Computed values

With r2SCAN on HSE06 geometries, we obtain for gallium-site beryllium next to oxygen-site fluorine in monoclinic Ga2O3 (charge +1, spin 1/2, on the Ga site with 4 O at a mean 1.84 Å and the O site with 3 Ga at a mean 1.91 Å, about C1 symmetry, nucleus: Ga with 4 O at 1.82 to 1.87 Å, 3.38 Å from the atom with the most spin) a ⁶⁹Ga quadrupole coupling constant of 20.7 MHz and a local spin population from Voronoi analysis of -0.002 electrons.
Calculations on gallium-site strontium in GaN (charge 0, spin 1/2, about Cs symmetry, nucleus: Ga with 4 N at 1.92 to 1.98 Å, 1.98 Å from the atom with the most spin) with PBEsol on HSE06 geometries yield a ⁶⁹Ga quadrupole coupling constant of 20.0 MHz and a local spin population from Voronoi analysis of -0.001 electrons.